DFT results

Within PBEsol on r2SCAN geometries, vacancy-mediated vanadium diffusion in hexagonal AlCTa₂ (space group #194) (substituting for Al, as a complex with a vacant Al site) is found to have a magnetic moment of V (in the lowest state) of 0 μB.